First-principles data

AlP (F-43m) with Ge on 6.25% of the Al sites (1.5×10²¹ cm⁻³), periodic array of neutral dopants, at the undoped r2SCAN lattice, no spin-orbit coupling by LAK on r2SCAN geometries (remark: not checked against measurements; its carriers are neither clearly free nor bound) → Ge character of the CBM 6.6 %, CBM spin splitting (minority − majority) 0.044 eV